Computed values

| Compound | Space group | Case | Theory | Result |
|---|---|---|---|---|
| Sr3RhN3 | P6_3/m | Rh-site In (In(Rh)), 1/4 substitution | hybrid DFT (HSE06) | substitutional energy 0.8 eV |
| Sc6P2S3O | P-1 | - | r2SCAN+D3(BJ)-ATM | density of states within about 0.4 eV of the Fermi energy 0.382 states/eV per atom |